Computed values

1. rhombohedral BiIMnTe2 [#160]: r²SCAN+rVV10 electron density-of-states effective mass 1.54 m0, electron effective mass in the lightest direction 0.30 m0, electron effective mass in the heaviest direction 20.2 m0, vertical energy gap from the conduction band edge to the next band up 0.19 eV, density of states effective mass of holes mdh 4.81 m0, hole effective mass in the lightest direction 0.94 m0
2. CaWO4 [I41/a]: DFT (r2SCAN) electron density-of-states effective mass 3.74 m0, electron effective mass in the lightest direction 3.10 m0, electron effective mass in the heaviest direction 6.27 m0, vertical energy gap from the conduction band edge to the next band up 0.46 eV, density of states effective mass of holes mdh 6.40 m0, hole effective mass in the lightest direction 2.26 m0
3. tetragonal BeGa2Se4 [#121]: DFT (r2SCAN) electron density-of-states effective mass 0.22 m0, electron effective mass in the lightest direction 0.17 m0, electron effective mass in the heaviest direction 0.27 m0, vertical energy gap from the conduction band edge to the next band up 1.24 eV, density of states effective mass of holes mdh 1.64 m0, hole effective mass in the lightest direction 0.70 m0
4. hexagonal CaIn2P2 [#194]: DFT (r2SCAN) electron density-of-states effective mass 0.60 m0, electron effective mass in the lightest direction 0.22 m0, electron effective mass in the heaviest direction 0.34 m0, vertical energy gap from the conduction band edge to the next band up 0.32 eV, density of states effective mass of holes mdh 0.38 m0, hole effective mass in the lightest direction 0.09 m0
5. monoclinic Ba2Mn2Sb4Th [#12]: DFT (r2SCAN) electron density-of-states effective mass 0.42 m0, electron effective mass in the lightest direction 0.19 m0, electron effective mass in the heaviest direction 1.84 m0, vertical energy gap from the conduction band edge to the next band up 0.84 eV, density of states effective mass of holes mdh 1.07 m0, hole effective mass in the lightest direction 0.21 m0
6. rhombohedral O3TlV [#148]: r²SCAN+rVV10 electron density-of-states effective mass 4.78 m0, electron effective mass in the lightest direction 1.79 m0, electron effective mass in the heaviest direction 2.91 m0, vertical energy gap from the conduction band edge to the next band up 0.18 eV, density of states effective mass of holes mdh 0.92 m0, hole effective mass in the lightest direction 0.74 m0